Computed values

Task: estimate the HSE result for a Ti-for-Ga substitution (TiGa) in beta-Ga$_2$O$_3$ (C2/m) (ground-state structure at each charge state q) (remark: the supercell may bias an open shell's anisotropy; not checked against measurements).
Answer: formation energy change ΔE$_{form}$ of the defect in charge state 0 for a -1.5% hydrostatic change in cell volume 59 meV, formation energy change ΔE$_{form}$ of the defect in charge state 0 for a +1.5% hydrostatic change in cell volume -57 meV, strain-induced shift in formation energy under -2% in-plane biaxial strain on (001), charge state q = 0 122 meV, strain-induced shift in formation energy under +2% in-plane biaxial strain on (001), charge state q = 0 -131 meV, strain-induced shift in formation energy for charge state q = 0, uniaxial stress along [100], ε = -1% 6 meV and strain-induced shift in formation energy for charge state q = 0, uniaxial stress along [100], ε = +1% -5 meV

Task: estimate the RPBE//rev-vdW-DF2 result for the reaction CoF2* → CoF* + F* on Co(0001) (remark: this method puts whole depositions too far uphill).
Answer: reaction energy relative to isolated adsorbed species, without coadsorbate interactions -0.19 eV

Q: What does r2SCAN+rVV10 give for NH on freestanding 1L-MoS$_2$ (associative (non-dissociative) adsorption at 0.72 nm⁻²)?
A: The net QTAIM charge of the adsorbate is -0.93 e, the vacuum-level change caused by the adsorbate is 0.07 eV and the adsorbate spin magnetic moment from Hirshfeld partitioning (absolute value) is 0.00 μB.

Q: What does DFT-LDA give for silicon-doped Hf$_{0.5}$Zr$_{0.5}$O$_2$ in the polar Pca2_1 phase, Si on 9.38% of cation sites (σ = 0, single SQS configuration, Zr$_{15}$Hf$_{14}$Si$_3$O$_{64}$) (remark: not checked against measurements; uncertain, as one strain is very soft)?
A: The bulk modulus (Voigt–Reuss–Hill average) is 213 GPa and the Hill shear modulus, G$_H$ is 95 GPa.

Task: estimate the HSE06-D3(BJ)//r2SCAN+rVV10 result for the reaction FC6H4NH2 → C6H5FN* + H* (by N-H scission, opening one of the surface's Si-O bonds) on SiOCH, modeled as methylated amorphous SiO$_2$ with 2.8 Si-CH$_3$ and 1.4 OH per nm² (in-plane cell area 1.45 nm²) (remark: not checked against measurements; one patch of a glass that a learned potential made; the slab may have a lower form).
Answer: energy change of reaction from isolated reactants to adsorbed products -0.64 eV

Task: estimate the CCSD(T)//PBE0-D3(BJ) result for the gas-phase reaction Al(CH3CH(CH3)O)(N(CH3)2)2 → Al(N(CH3)2)2(CH3CHO) + CH3 (remark: not checked against measurements).
Answer: enthalpy change for the reaction at 298 K 356.0 kJ/mol

Task: estimate the r²SCAN result for one oxygen atom introduced into the amorphous Ru$_{50}$Ta$_{50}$ structure (most stable site in one supercell, with Ta atoms at 2.04, 2.10, 2.11 and 2.13 Å) (remark: a learned potential made the glass).
Answer: partial charge on oxygen from Bader analysis -1.33 e, rough estimate of the partial volume of oxygen 6.6 Å³ and maximum host-atom displacement (Ru atom) 0.18 Å

Q: What does rev-vdW-DF2 give for CHCHCHC(C)CH adsorbed on Ni-terminated δ-Ni$_2$Si(100) (axes b < a < c)?
A: The minimum adsorbate–surface C–Si distance is 1.86 Å, the minimum adsorbate–surface C–Ni distance is 1.96 Å and the maximum C–C bond distance in the adsorbate is 1.46 Å.

Q: What does transition-state theory on r2SCAN+rVV10 give for the etch step *WF5 + *F → WF6(g) (the W is an adatom, and takes F from the terrace) on W(110) with 8.0 F per nm² on its terrace (1.13 nm² cell) (remark: not checked against measurements; a higher saddle may lie on the way; the products lie above the transition state)?
A: The log10 of the first-order rate constant k (s⁻¹) for crossing the barrier at 25 °C is -14.8, the log10 of the first-order rate constant k (s⁻¹) for crossing the barrier at 250 °C is -3.2 and the log10 of the first-order rate constant k (s⁻¹) for crossing the barrier at 600 °C is 3.0.

Q: What does r²SCAN give for Zr on Al's site in wurtzite AlN (P63mc) (net spin 0 μB at charge +1 and 1 μB at charge 0) (remark: from an extrapolated curve; such barriers missed their lab check, and real ones can be far lower)?
A: The E$_b$,n (classical, CC diagram, q = +1 before capture) is 0.00 eV.

Q: What does r2SCAN-D4//PBE0-D3(BJ) give for the gas-phase reaction In(NMe2)2(OH) → In(NMe2)(OH) + NMe2 (remark: not checked against measurements)?
A: The BDE at 298 K is 180.0 kJ/mol.

Q: What does one-shot HSE06 on r2SCAN+rVV10 orbitals and geometries give for an M-phase (P21/c) Hf$_{0.5}$Zr$_{0.5}$O$_2$ (-111) film with 5 layers of metal ions and vacuum on both sides (clean slab, Hf planes alternating with Zr planes, in-plane lattice optimized, areas referred to the as-cut slab) (remark: not checked against measurements; the k-mesh can miss a band edge)?
A: The electron affinity from the bulk CBM, averaged over both surfaces is 2.50 eV.